Q: What does r2SCAN meta-GGA give for Co_i migration in α-aluminum oxide (path: the lowest for long-range travel along one line, charge +3) (remark: a change of spin could lower the barrier; the supercell may bias an open shell's anisotropy; a doubtful electronic state; not checked against measurements)?
A: The dE_m/dε for in-plane biaxial strain, (001) plane (ε > 0 in tension) is -128 meV/%, the lower limit over orientations of the slope of hopping barrier versus tensile strain, uniaxial loading along [100] is -61 meV/% and the maximum strain derivative of the migration barrier over orientations, uniaxial stress along [100] (tensile strain positive) is -36 meV/%.

Q: What does r2SCAN meta-GGA give for Co migration by the interstitial mechanism in HfSiO4 in I41/amd (path: the lowest for long-range travel along one line, charge 0) (remark: a rival form or path lies close; the supercell may bias an open shell's anisotropy; not checked against measurements)?
A: The dE_m/dε for in-plane biaxial strain, (001) plane (ε > 0 in tension) is -58 meV/%, the lower limit over orientations of the slope of hopping barrier versus tensile strain, uniaxial loading along [100] is -42 meV/% and the maximum strain derivative of the migration barrier over orientations, uniaxial stress along [100] (tensile strain positive) is -13 meV/%.

Task: estimate the r2SCAN meta-GGA result for Mo_i migration in gallium(III) nitride (path: the lowest for long-range travel within one plane, charge +2) (remark: a rival form or path lies close; the supercell may bias an open shell's anisotropy; not checked against measurements).
Answer: dE_m/dε for in-plane biaxial strain, (001) plane (ε > 0 in tension) -30 meV/%, lower limit over orientations of the slope of hopping barrier versus tensile strain, uniaxial loading along [100] -45 meV/% and maximum strain derivative of the migration barrier over orientations, uniaxial stress along [100] (tensile strain positive) 22 meV/%